Formula; Symmetry; Functional; Plasma energy [eV]; √⟨v_F²⟩ [×10⁵ m/s]; ρ·λ [×10⁻¹⁶ Ω m²]; Smallest principal plasma frequency [eV]; max. plasma freq. [eV]; ρλ along the most favorable axis [×10⁻¹⁶ Ω m²]
Co3ScP2; #12; r2SCAN; 2.03; 2.41; 29.9; 1.16; 2.39; 21.0